Simulation summary

Compound	Space group	Case	Theory	Remark	Result
In3Pt2Ga4	C2/m	at the lattice parameters of Mg3Pt2Ga4	DFT (PBEsol)	-	electronic density of states near the Fermi level (within about 0.2 eV) 0.421 states/eV per atom
FeCo4In5	P4/mmm	+1.6% strain applied along the [110] axis	DFT (PBEsol)	-	electronic density of states near the Fermi level (within about 0.2 eV) 0.847 states/eV per atom; spin polarization near the Fermi level -17.07 %; largest single-site spin moment (m_max) 2.245 μB; strain energy 1.544 meV per atom; tension-positive uniaxial stress 2.190 GPa
Cu3Ag	Pmm2	-	hybrid DFT (HSE06)	-	electronic density of states near the Fermi level (within about 0.2 eV) 0.233 states/eV per atom
YTiVIr2	I-4m2	at the lattice parameters of YTiNbIr2	hybrid DFT (HSE06)	-	electronic density of states near the Fermi level (within about 0.2 eV) 0.505 states/eV per atom
β-strontium disilicide	I41/amd	-	r2SCAN+D3(BJ)	-	electronic density of states near the Fermi level (within about 0.2 eV) 0.266 states/eV per atom
Pd4CuIn5	P3m1	at the lattice parameters of Ag4CuIn5	DFT (r2SCAN)	doubtful: a control may not isolate what it is meant to, or may not be quite as described	electronic density of states near the Fermi level (within about 0.2 eV) 0.445 states/eV per atom
perovskite LaNiO3	R-3c	+1.2% strain applied along the [1-100] axis	hybrid DFT (HSE06)	-	electronic density of states near the Fermi level (within about 0.2 eV) 0.205 states/eV per atom; strain energy -1.073 meV per atom; tension-positive uniaxial stress 0.508 GPa
Co8Ni	I4/mmm	-	HSE12s	doubtful: it relaxed to a cell whose proportions differ from the given one's by over 8%	electronic density of states near the Fermi level (within about 0.2 eV) 0.149 states/eV per atom; spin polarization near the Fermi level 57.10 %; largest single-site spin moment (m_max) 2.393 μB
LaMn2GeSi	I4mm	+1% biaxial strain in the (001) plane	WC	-	electronic density of states near the Fermi level (within about 0.2 eV) 0.623 states/eV per atom; spin polarization near the Fermi level -13.06 %; largest single-site spin moment (m_max) 1.841 μB; magnetocrystalline anisotropy energy (MAE, easy axis positive) 0.376 meV per atom; MAE per unit volume (positive for easy-axis anisotropy) 3.520 MJ/m³; orbital part of the moment on the most strongly magnetic element 0.045 μB
Fe6GaIn	P4/mmm	-	hybrid DFT (HSE06)	doubtful: it relaxed to a cell whose proportions differ from the given one's by over 8%	electronic density of states near the Fermi level (within about 0.2 eV) 0.325 states/eV per atom; spin polarization near the Fermi level -33.53 %; polycrystalline shear modulus in the Voigt-Reuss-Hill approximation 51.04 GPa; E_VRH 134.0 GPa; c11 172.2 GPa; c12 75.12 GPa
UCoSb2	P4/nmm	-	DFT (PBEsol)	not the ground state	electronic density of states near the Fermi level (within about 0.2 eV) 2.028 states/eV per atom; spin polarization near the Fermi level 52.36 %; polycrystalline shear modulus in the Voigt-Reuss-Hill approximation 41.81 GPa; E_VRH 110.8 GPa; c11 177.9 GPa; c12 107.8 GPa
Au2PdIn	I4/mmm	-	DFT (PBEsol)	-	electronic density of states near the Fermi level (within about 0.2 eV) 0.356 states/eV per atom; mean Fermi velocity ⟨v_F⟩ 9.894 10⁵ m/s; polycrystalline shear modulus in the Voigt-Reuss-Hill approximation 26.78 GPa; E_VRH 75.87 GPa; c11 184.1 GPa; c12 165.0 GPa
LuMn2Sn2	I4/mmm	-4.5% isotropic strain within the (100) plane	MS0	not the ground state	electronic density of states near the Fermi level (within about 0.2 eV) 0.711 states/eV per atom; largest single-site spin moment (m_max) 3.390 μB
Y4Rh2Co2BC	I4/mmm	-1.5% strain applied along the [001] axis	DFT (PBEsol)	-	electronic density of states near the Fermi level (within about 0.2 eV) 0.811 states/eV per atom; spin polarization near the Fermi level -2.04 %; largest single-site spin moment (m_max) 0.058 μB; strain energy 3.733 meV per atom; tension-positive uniaxial stress -4.426 GPa
Sc5Co4Pd	P4/mmm	-	DFT (PBEsol)	-	electronic density of states near the Fermi level (within about 0.2 eV) 0.529 states/eV per atom
RaCr2Bi2	I4/mmm	at 0.5 GPa	hybrid DFT (HSE06)	-	electronic density of states near the Fermi level (within about 0.2 eV) 0.327 states/eV per atom; largest single-site spin moment (m_max) 4.002 μB